Computed values

Formula  Space group  Theory  Result
triclinic PSSe3Y  #2  r²SCAN+rVV10 shifted to the HSE06 gap  long-wavelength refractive index 2.47; electronic part of the relative permittivity (εel) 6.10; refractive index n (λ = 589 nm) 2.64; long-wavelength refractive-index anisotropy 0.180; 589 nm birefringence 0.231; direct optical absorption onset E_onset at 1 μm⁻¹ 2.61 eV
monoclinic MnTe4V  #10  DFT-HSE06  theoretical electronic band gap 0.00 eV
monoclinic Br8GeSn2Sr  #10  r²SCAN+rVV10  VB1–VB2 splitting 0.75 eV
Cs2NdTbS4  P-3m1  r²SCAN+rVV10  average electron effective mass 0.55 m0
orthorhombic Al4Au3Zr2  #64  DFT-r2SCAN  intraband plasma frequency 3.29 eV; square root of the mean-square Fermi velocity 5.07 ×10⁵ m/s; ρλ 24.6 ×10⁻¹⁶ Ω m²; lowest Drude plasma frequency 2.13 eV; maximum plasma frequency 3.91 eV; resistivity–mean free path product along the best axis 18.6 ×10⁻¹⁶ Ω m²
D019 Co3Pt  -  DFT-r2SCAN  absorption cross section per particle volume (C_abs/V) for a small sphere immersed in water, 400 to 700 nm 10 μm²/μm³; absorption cross section per particle volume (C_abs/V) for a small sphere immersed in water, 700 to 1350 nm 3.4 μm²/μm³
tetragonal CoMoP2Sr  #119  DFT-r2SCAN  total magnetic moment per atom 0.00 μB per atom
tetragonal CaMgMo2O8  #119  DFT-r2SCAN  rate of change of the band gap with pressure -3.2 meV/GPa; theoretical ∂Eg/∂(ln V) 0.28 eV; theoretical derivative of the smallest direct gap with respect to ln V 0.28 eV; bulk modulus 89.1 GPa
orthorhombic Ba2HfMnSe5  #36  r²SCAN+rVV10  mean atomic volume 28.0 Å³ per atom
orthorhombic BNbPd  #63  DFT-r2SCAN  density of states at the Fermi energy 0.45 per eV per atom
tetragonal AgPt2V  #123  DFT-r2SCAN  stiffness matrix element C11 338 GPa; stiffness matrix element C12 88.8 GPa; stiffness matrix element C13 131 GPa; stiffness matrix element C33 242 GPa; stiffness matrix element C44 74.2 GPa; stiffness matrix element C66 44.8 GPa
Ba2ScO3F  I4mm  DFT-r2SCAN  ratio of bulk modulus to shear modulus 2.05; longitudinal sound velocity 5.32 km/s; transverse wave speed cT 2.89 km/s; mean acoustic wave velocity 3.23 km/s; θD 376 K; minimum phonon thermal conductivity 0.95 W m⁻¹ K⁻¹